Task: estimate the r2SCAN meta-GGA result for Lu2Te3 in R-3.
Answer: energy of formation -1.56 eV/atom

Task: estimate the r2SCAN meta-GGA result for ZrMo2N3 in P63/mcm.
Answer: energy of formation -0.82 eV/atom

Q: What does r2SCAN+rVV10 give for MnNb2Ta2 in I4/mmm, no. 139?
A: The energy of formation is -0.02 eV/atom.

Task: estimate the PBEsol+D3(BJ) result for AlGaSe3 in Cc, no. 9 (remark: doubtful: it includes the strain energy of another functional's geometry).
Answer: energy of formation -0.64 eV/atom